DFT results

compound & space group & case & method & remark & result \\
\hline
orthorhombic BaMgSnAs2 & #36 & - & WC & doubtful: it includes the strain energy of another functional's geometry & ΔEf -0.75 eV atom⁻¹ \\
Co5NiAl6 & P2/m & (100) surface, 18.0 Å film & optB88-vdW & - & electronic density of states near the Fermi level (within about 0.2 eV) 0.544 states/eV per atom \\